Calculated properties

- InP3O9 (indium metaphosphate) (Cc, #9): r2SCAN rms displacement along one axis at 298 K (In) 0.079 Å, rms displacement along one axis at 298 K (P) 0.080 Å, rms displacement along one axis at 298 K (O) 0.112 Å
- Ag2HgSnTe3S (Cm, #8): r²SCAN+rVV10 rms displacement at 298 K (Sn, a) 0.126 Å, rms displacement at 298 K (Sn, b) 0.127 Å, rms displacement at 298 K (Sn, c) 0.125 Å, rms displacement at 298 K (Te, a) 0.160 Å, rms displacement at 298 K (Te, b) 0.150 Å, rms displacement at 298 K (Te, c) 0.146 Å
- Al0.8Zn0.2O1.4 gate dielectric on 4H-SiC: r2SCAN (remark: a learned potential made the glass) insulator density 3.286 g/cm³, insulator's optical permittivity 2.785
- NiIrSe6 (P-1, #2): r2SCAN quadrupole coupling size (Ir) 121 MHz, highest NQR line (Ir) 67.0 MHz
- Ca2Mg(CO3)3 (P31c, #159), at a temperature of 300 K: r2SCAN lattice thermal conductivity 2.8 W/(m K), isotopically pure lattice thermal conductivity 2.8 W/(m K), lattice thermal conductivity in 100 nm grains 2.4 W/(m K), lattice thermal diffusivity 1.2 mm²/s, heat capacity weighted anharmonic linewidth percent of frequency 2.5
- MnRuIr2 (I4/mmm, #139), Mössbauer hyperfine parameters of 193Ir: r2SCAN quadrupole splitting (Ir) 0.83 mm/s, field gradient Vzz (Ir) 5.40 ×10²¹ V/m², field gradient's asymmetry (Ir) 0.00
- MgTi4Te8 (R-3m): r2SCAN Curie temperature 97 K, mean field temperature 268 K, Curie Weiss temperature 258 K, magnon bandwidth 389 meV
- NiAuS2 (P6_3/mmc, #194): r²SCAN with spin–orbit coupling magnetic anisotropy constant -0.57 MJ/m³, magnetic anisotropy energy -0.25 meV per magnetic atom
- Ti2TaPt (Ama2): r2SCAN field gradient Vzz (Pt) -3.69 ×10²¹ V/m², field gradient's asymmetry (Pt) 0.80
- Ag2CdGeTe2Se2 (C2, #5), Ge-site Mn, under the most favorable growth conditions for the defect: r²SCAN+rVV10 with HSE06 band edges (remark: further charges may be stable) formation energy with Fermi level in mid gap 1.20 eV
- MgRhIrO6 (P-31c, #163), Mössbauer hyperfine parameters of 193Ir: r2SCAN quadrupole splitting (Ir) 2.07 mm/s, field gradient Vzz (Ir) 13.4 ×10²¹ V/m², field gradient's asymmetry (Ir) 0.00
- Rb2PtAs2 (Cmcm): GW (G₀W₀@r²SCAN) calculated least direct gap 1.36 eV, calculated band gap with spin-orbit coupling 1.35 eV, calculated least direct gap with spin-orbit coupling 1.36 eV
- AgAlTe2 (silver aluminium telluride) (Pmn2_1, #31): r²SCAN+rVV10 rms displacement along one axis at 298 K (Ag) 0.197 Å, rms displacement along one axis at 298 K (Al) 0.127 Å, rms displacement along one axis at 298 K (Te) 0.140 Å
- BaMg5Si3 (Cmcm, #63): r²SCAN with spin–orbit coupling (remark: The undoped crystal's own electrons and holes change the coefficient by 10 μV/K or more up to 10¹⁹ per cm³ at 300 K, up to 10²⁰ at 600 K and up to 10²⁰ at 900 K, and the second set's often at heavier doping and lower temperature too. Those values, of which some even have their sign reversed, hang on the overlap, and on giving electrons and holes the same relaxation time. r2SCAN can close a real gap. HSE06 gives these bands a gap of 0.07 eV) undoped Seebeck coefficient (900 K) -9 μV/K
- cubic TiC(100) contact on orthorhombic TlI(010): r²SCAN+rVV10 with HSE06 band edges (remark: this method failed a lab check: a barrier's change between two metals on one substrate) electron barrier 1.11 eV
- ThAu2 (P6/mmm, #191): r2SCAN quadrupole coupling size (Au) 570 MHz, highest NQR line (Au) 285 MHz